Simulation summary

DFT-HSE06 run on (Mg, W) co-doped monoclinic Hf₀.₅Zr₀.₅O₂ (P21/c) with 3.12% Mg and 3.12% W on the cation sites, fully relaxed, single Hf₁₅Zr₁₅MgWO₆₄ SQS (remark: not checked against measurements) finished: computed E_gap (counting any defect levels) = 3.83 eV
HSE06 on r2SCAN+rVV10 geometries run on two-quintuple-layer α-In₂Se₃ slab with stacking sequence AbBcA-BaCcB and both tetrahedral sides turned away from the van der Waals gap, compressed along the stacking direction at 1 GPa, stacking written bottom first, anions in caps (remark: not checked against measurements; a layer's own planes slip at some shifts, so it may keep its form only by symmetry) finished: computed E_gap = 1.32 eV
HSE06 on r2SCAN+rVV10 geometries run on titanium-doped HfO₂ in the polar Pca2_1 phase, Ti on 6.25% of cation sites, (111) thin film under +3% biaxial strain, one quasirandom Hf₃₀Ti₂O₆₄ supercell (remark: not checked against measurements) finished: computed E_gap (counting any defect levels) = 4.71 eV
HSE06 on r2SCAN+rVV10 geometries run on Hf₀.₅Zr₀.₅O₂, polar orthorhombic phase (Pca21), all stresses relaxed to zero, one SQS model Hf₁₆Zr₁₆O₆₄, homogeneous (not domain-wall) switching with polar and spacer layers swapped (remark: another path to the same state is lower) finished: computed E_gap (at the transition state) = 6.38 eV
HSE06 on r2SCAN+rVV10 geometries run on monoclinic P21/c HfO₂ with 3.12% cation-site Mg doping and 1.56% of O sites vacant for charge compensation, on a (001) polar-phase template at -1% epitaxial strain, in its own energetically favored orientation, one Hf₃₁MgO₆₃ quasirandom configuration (remark: not checked against measurements) finished: computed E_gap (counting any defect levels) = 5.64 eV
HSE06 on r2SCAN+rVV10 geometries run on Y,Sc-codoped m-Hf₀.₅Zr₀.₅O₂ (P21/c), 3.12% Y and 3.12% Sc per cation site, compensating V_O on 1.56% of O sites, fully relaxed, single Hf₁₅Zr₁₅YScO₆₃ SQS (remark: not checked against measurements) finished: computed E_gap (counting any defect levels) = 5.16 eV
HSE06 on r2SCAN+rVV10 geometries run on polar orthorhombic ZrO₂ (space group 29) with cation-site Sc at 6.25% and compensating O vacancies on 1.56% of the O sublattice, (111) thin film under +2% biaxial strain, one quasirandom Zr₃₀Sc₂O₆₃ supercell (remark: not checked against measurements) finished: computed E_gap (counting any defect levels) = 5.00 eV
DFT (LDA) run on zinc blende AlN doped with 16.7% Nd on the cation sites, fully relaxed, single Al₄₀Nd₈N₄₈ SQS (remark: the same calculation in HSE06 missed its lab check; 4f levels left out) finished: computed E_gap (counting any defect levels) = 2.69 eV
DFT-r2SCAN run on wurtzite ZnO alloyed with Ca at 41.7% of the cation sites, fully relaxed, single Zn₂₈Ca₂₀O₄₈ SQS (remark: the same calculation in HSE06 missed its lab check) finished: computed E_gap (counting any defect levels) = 2.27 eV
r2SCAN+rVV10 run on P42/nmc HfO₂ containing 3.12 cation% Sn and non-compensating O vacancies on 3.12% of the O sublattice, fully relaxed, single Hf₃₁SnO₆₂ SQS (remark: not checked against measurements) finished: computed E_gap (counting any defect levels) = 2.06 eV
HSE06 on r2SCAN+rVV10 geometries run on polar orthorhombic ZrO₂ (space group 29) with cation-site Bi at 12.5% and compensating O vacancies on 3.12% of the O sublattice, fully relaxed, single Zr₂₈Bi₄O₆₂ SQS (remark: not checked against measurements) finished: computed E_gap (counting any defect levels) = 3.59 eV
DD-PBE0 on r2SCAN+rVV10 geometries run on (Zn + Ta)-doped rutile TiO₂ (8-f.u. cell, Ti sites substituted with 1 Zn and 2 Ta), stress-free orthorhombic cell (Imm2), most stable ordering examined (remark: not checked against measurements) finished: computed E_gap = 3.39 eV
HSE06 on r2SCAN+rVV10 geometries run on carbon-doped Hf₀.₅Zr₀.₅O₂ in the polar Pca2_1 phase, C on 3.12% of cation sites, fully relaxed, single Zr₁₆Hf₁₅CO₆₄ SQS (remark: not checked against measurements) finished: computed E_gap (counting any defect levels) = 5.31 eV
HSE06 on r2SCAN+rVV10 geometries run on B1-phase GaN with Ca occupying 25% and Zr occupying 25% of cation sites, fully relaxed, single Ga₂₄Ca₁₂Zr₁₂N₄₈ SQS (remark: this method missed its lab check) finished: computed E_gap (counting any defect levels) = 2.69 eV
HSE06 on r2SCAN+rVV10 geometries run on Pca21-phase Hf₀.₅Zr₀.₅O₂ doped with 6.25% La and 6.25% Ga (cation-site basis) and containing 3.12% compensating O vacancies (O-site basis), fully relaxed, single Hf₁₄Zr₁₄La₂Ga₂O₆₂ SQS (remark: not checked against measurements) finished: computed E_gap (counting any defect levels) = 4.99 eV
DFT (LDA) run on P21/c ZrO₂ with 6.25% of the cations replaced by Si, on a (001) polar-phase template at +1% epitaxial strain, in its own energetically favored orientation, one Zr₃₀Si₂O₆₄ quasirandom configuration (remark: not checked against measurements) finished: computed E_gap (counting any defect levels) = 3.78 eV
HSE06 on r2SCAN+rVV10 geometries run on Gd/Ta co-doped tetragonal Hf₀.₅Zr₀.₅O₂ (P42/nmc) with 12.5% Gd and 12.5% Ta on the cation sites, fully relaxed, single Hf₁₂Zr₁₂Gd₄Ta₄O₆₄ SQS (remark: not checked against measurements; 4f levels left out) finished: computed E_gap (counting any defect levels) = 5.45 eV
HSE06 on r2SCAN+rVV10 geometries run on wurtzite AlN co-doped with Ca (25% of cation sites) and Hf (25% of cation sites), zero pressure, single Al₂₄Ca₁₂Hf₁₂N₄₈ SQS realization, lowest switching path found with all atoms free to move independently, 48 f.u. finished: computed E_gap (at the transition state) = 2.54 eV
r2SCAN+rVV10 run on antipolar orthorhombic (Pbca) HfO2, clamped to the polar phase's (101) plane at -1% biaxial strain, in its own lowest orientation (remark: not checked against measurements) finished: computed E_gap = 4.90 eV
HSE06 on r2SCAN+rVV10 geometries run on polar orthorhombic ZrO₂ (space group 29) with cation-site Ga at 12.5% and compensating O vacancies on 3.12% of the O sublattice, (111) thin film under +2% biaxial strain, one quasirandom Zr₂₈Ga₄O₆₂ supercell (remark: not checked against measurements; the polar phase is strongly distorted) finished: computed E_gap (counting any defect levels) = 5.18 eV
DFT (LDA) run on monoclinic P21/c Hf₀.₅Zr₀.₅O₂ with 12.5% cation-site Ga doping and 3.12% of O sites vacant for charge compensation, on a (001) polar-phase template at -2% epitaxial strain, in its own energetically favored orientation, one Hf₁₄Zr₁₄Ga₄O₆₂ quasirandom configuration (remark: not checked against measurements) finished: computed E_gap (counting any defect levels) = 3.71 eV
DFT-PBEsol run on wurtzite AlN co-doped with Ca (16.7% of cation sites) and Si (16.7% of cation sites), fully relaxed, single Al₃₂Ca₈Si₈N₄₈ SQS (remark: the same calculation in HSE06 missed its lab check) finished: computed E_gap (counting any defect levels) = 2.36 eV
DFT (LDA) run on 5-layer stack of WS2 in AbA CaC AcA CaC AcA stacking, site order: bottom to top, uppercase = anion (remark: not checked against measurements) finished: computed E_gap = 0.94 eV
HSE06 on r2SCAN+rVV10 geometries run on α-PbO₂-phase TiO₂ with 2 V on the Ti sublattice and 2 N on the O sublattice per 8-f.u. supercell, most stable of the configurations tested, unstressed, P21 space group (remark: not checked against measurements; the α-PbO2-type cell's phonons weren't tested) finished: computed E_gap = 2.93 eV